DFT results

SiH₂I₂* → SiH₂I* + I* over Si-terminated CoSi₂(111) in the presence of 6.3 CH₂CHCH₂ per nm², in-plane cell area 1.12 nm² | r2SCAN+rVV10//rev-vdW-DF2 (remark: the same calculation in rev-vdW-DF2 missed its lab check on clean surfaces' barriers; the surface itself rearranges; the search may have missed a lower arrangement of the layer; a lower path may have been missed; no saddle, and the path may rise further) | energy of the highest point on the proposed path relative to the adsorbed reactant: 2.28 eV | maximum energy along the proposed reaction path, relative to the gas-phase reactant: 1.78 eV
the reaction AlH3(N(CH3)3)* → AlH3* + N(CH3)3* on Mo(110) precovered with 3.6 N(CH3)2 per nm², 1.12 nm² cell | rev-vdW-DF2 (remark: this method missed its lab check on clean surfaces' barriers; the layer rearranges into a higher form than its reference, and a lower one may exist; it may split as it lands; no saddle, and the path may rise further) | energy of the highest point on the proposed path relative to the adsorbed reactant: 1.63 eV
decomposition of Al(C2H5)2(Cp)* into Al(C₂H₅)₂* and (Cp)* on Al/Ni-terminated NiAl(110) | optB88-vdW//rev-vdW-DF2 (remark: the same calculation in rev-vdW-DF2 missed its lab check; an adsorbate's ring lies on the surface, and has nearly left its metal; no saddle was found on the path) | energy of the highest point on the proposed path relative to the adsorbed reactant: 0.07 eV
dissociation of adsorbed CHC(O)O into adsorbed CHCO and O on Ir(100) | r2SCAN+rVV10//rev-vdW-DF2 (remark: the same calculation in rev-vdW-DF2 missed its lab check; no saddle was found on the path) | energy of the highest point on the proposed path relative to the adsorbed reactant: 0.62 eV
the reaction H2* → 2 H* on Ru(10-15) precovered with 3.0 tmm per nm², 1.35 nm² cell, tmm: trimethylenemethane | optB88-vdW//rev-vdW-DF2 (remark: the same calculation in rev-vdW-DF2 missed its lab check on clean surfaces' barriers; the search may have missed a lower arrangement of the layer; no saddle was found on the path) | energy of the highest point on the proposed path relative to the adsorbed reactant: 0.09 eV | energy of the highest point on the proposed reaction path with respect to the isolated adsorbed products: 0.73 eV | maximum energy along the proposed reaction path, relative to the gas-phase reactant: -0.20 eV | change in energy of the proposed path's highest point on going from the clean to the covered surface, both measured from the gas: 0.23 eV
reaction Ru(acac)3* → Ru(acac)2* + acac* on Al-terminated RuAl(100) precovered with 1.9 CH3CH(CH2)CH3 per nm², 1.61 nm² cell, acac: acetylacetonate | optB88-vdW//rev-vdW-DF2 (remark: the same calculation in rev-vdW-DF2 missed its lab check on clean surfaces' barriers; a lower path may have been missed; no saddle, and the path may rise further) | energy of the highest point on the proposed path relative to the adsorbed reactant: 0.87 eV